4H-SiC, Si–O complex (Si_C–O_i), 4H polytype, charge +1, spin 1/2, on the quasi-cubic site of C, about C1 symmetry, nucleus: Si with 1 O at 1.65 Å and 3 C at 1.85 to 1.86 Å, 2.79 Å from the atom with the most spin; DFT-HSE06 (remark: this charge is never the stable one; the isotropic part lacks core polarization); principal ²⁹Si hyperfine value (smallest in size): -41.1 MHz; principal ²⁹Si hyperfine value (middle in size): -42.0 MHz; principal ²⁹Si hyperfine value (largest in size): -58.1 MHz